Computed values

DFT-HSE06 run on α-Al2O3, (Zr_{Al} + Mg_{Al}) complex, charge +1, spin 1/2, about C1 symmetry, nucleus: Zr with 6 O at 1.98 to 2.18 Å, part of the defect, 4.33 Å from the atom with the most spin (remark: the isotropic part is numerically unsure by about 3 MHz; the isotropic part lacks core polarization) finished: A(⁹¹Zr) principal value (smallest in magnitude) = -0.19 MHz, ⁹¹Zr principal hyperfine coupling constant of intermediate magnitude = -0.24 MHz, ⁹¹Zr hyperfine interaction tensor eigenvalue of greatest magnitude = -1.19 MHz
DFT-HSE06 run on monoclinic ZrO2, (Ti_{Zr} + N_{O}) complex, charge +2, spin 1/2, on the O site with 3 Zr at a mean 2.09 Å, about C1 symmetry, nucleus: Zr with 7 O at 2.02 to 2.29 Å, 3.07 Å from the atom with the most spin (remark: hardly checked against measurements for such a metal; the isotropic part is numerically unsure by about 3 MHz; the isotropic part lacks core polarization) finished: A(⁹¹Zr) principal value (smallest in magnitude) = -17.0 MHz, ⁹¹Zr principal hyperfine coupling constant of intermediate magnitude = -17.4 MHz, ⁹¹Zr hyperfine interaction tensor eigenvalue of greatest magnitude = -26.6 MHz